Simulation summary

## K2PdS2, (100) film, about 9 Å thick, with Rb for the outermost K
HSE results
calculated band gap: 0.00 eV

## monoclinic Pb3STe2 (space group C2/m, monoclinic)
HSE results
calculated band gap: 0.90 eV